Simulation summary

r2SCAN gives monoclinic SrMg3SnN4 (Cm) a clamped-ion dielectric permittivity ε(∞) of 5.68, an ionic dielectric constant of 12.3, a refraction index of 2.38, a n_max − n_min of 0.021, an optical reflectivity at photon energies below Eg of 0.167 and an optical polarizability of 18.5 Å³ per formula unit.
HSE06 predicts that trigonal K2PdC2 (P-3m1) has a clamped-ion dielectric permittivity ε(∞) of 4.27, a refraction index of 2.07, a n_max − n_min of 0.688, an optical reflectivity at photon energies below Eg of 0.121 and an optical polarizability of 14.8 Å³ per formula unit.
HSE06 predicts that YBiOS2 (P4/nmm) has a clamped-ion dielectric permittivity ε(∞) of 11.4, a refraction index of 3.37, a n_max − n_min of 1.232, an optical reflectivity at photon energies below Eg of 0.294 and an optical polarizability of 19.7 Å³ per formula unit.
HSE06 gives monoclinic TiO(SO4) (C2/c) a clamped-ion dielectric permittivity ε(∞) of 3.60, a refraction index of 1.90, a n_max − n_min of 0.259, an optical reflectivity at photon energies below Eg of 0.096 and an optical polarizability of 9.32 Å³ per formula unit.
HSE06 gives monoclinic MgSiAsP (Cc) a clamped-ion dielectric permittivity ε(∞) of 7.98, a refraction index of 2.82, a n_max − n_min of 0.053, an optical reflectivity at photon energies below Eg of 0.228 and an optical polarizability of 14.7 Å³ per formula unit.
r²SCAN and HSE06 predicts that monoclinic Ca4GdO(BO3)3 (Cm) has a clamped-ion dielectric permittivity ε(∞) of 2.92, an ionic dielectric constant of 7.43, a refraction index of 1.71, a n_max − n_min of 0.034, an optical reflectivity at photon energies below Eg of 0.069 and an optical polarizability of 21.0 Å³ per formula unit. In the lab, it shows a size of the birefringence of 0.033 (single crystal, at 1064 nm).
HSE06 predicts that half-Heusler ZrNiSn has a clamped-ion dielectric permittivity ε(∞) of 18.8, a refraction index of 4.34, a n_max − n_min of 0.000, an optical reflectivity at photon energies below Eg of 0.391 and an optical polarizability of 11.7 Å³ per formula unit.
HSE06 gives monoclinic LiCuO2 (C2/m) a clamped-ion dielectric permittivity ε(∞) of 5.49, a refraction index of 2.34, a n_max − n_min of 1.291, an optical reflectivity at photon energies below Eg of 0.161 and an optical polarizability of 5.32 Å³ per formula unit.
r²SCAN and r²SCAN+rVV10 predicts that orthorhombic Sr2MgP2 (Ibam) has a clamped-ion dielectric permittivity ε(∞) of 6.89, an ionic dielectric constant of 8.88, a refraction index of 2.62, a n_max − n_min of 0.109, an optical reflectivity at photon energies below Eg of 0.201 and an optical polarizability of 20.8 Å³ per formula unit.
HSE06 predicts that monoclinic Sr2SnMoO6 (P2_1/c) has a clamped-ion dielectric permittivity ε(∞) of 4.35, a refraction index of 2.09, a n_max − n_min of 0.059, an optical reflectivity at photon energies below Eg of 0.124 and an optical polarizability of 16.5 Å³ per formula unit.
r2SCAN predicts that monoclinic Sc2S3 (C2/m) has a clamped-ion dielectric permittivity ε(∞) of 7.14, an ionic dielectric constant of 13.6, a refraction index of 2.67, a n_max − n_min of 0.102, an optical reflectivity at photon energies below Eg of 0.207 and an optical polarizability of 17.1 Å³ per formula unit.
HSE06 gives rhombohedral NaGaO2 (R-3m) a clamped-ion dielectric permittivity ε(∞) of 3.20, a refraction index of 1.79, a n_max − n_min of 0.166, an optical reflectivity at photon energies below Eg of 0.080 and an optical polarizability of 4.12 Å³ per formula unit.